Simulation summary

We ran r²SCAN on Ga<sub>2</sub>V<sub>3</sub>O<sub>8</sub>(10-11) (space group P6<sub>3</sub>mc) (remark: may be polar) and found that its surface energy per unit area is 1.4 J m⁻².
We ran r²SCAN on Mn<sub>3</sub>Ni<sub>7</sub> (space group C2/m) and found that its heat of formation is -0.2 eV/atom.